When rokühnite (H4FeO2Cl2) is calculated with PBEsol+U, the maximum atom-resolved spin moment is 3.732 μ_B.
We ran DFT-PBEsol on the point defect Cu(Cd) in Mg3CdS4 in R3m (under -1.5% of biaxial strain in the (111) plane, 1 in 4) and found that its maximum atom-resolved spin moment is 0.373 μ_B.